YSc3AlInN6 (space group Pmm2), -0.8% uniaxial strain along [100] | DFT (PBEsol) | a 3.168 Å | lattice constant b 4.587 Å | unit-cell parameter c 9.536 Å | density ρ 5.387 g/cc | mean nearest-neighbour distance 2.212 Å | shortest bond length from N to its first coordination sphere 2.137 Å
TbH2 (space group Fm-3m) | DFT (PBEsol) (remark: not the ground state) | a 5.180 Å | density ρ 7.692 g/cc | mean nearest-neighbour distance 2.243 Å | shortest bond length from Tb to its first coordination sphere 2.243 Å | longest center-to-vertex distance in the Tb coordination polyhedron 2.243 Å; vs experimental value: a = 5.248 Å (β (fluorite), 300 K), density = 7.4 g/cm³ (fluorite)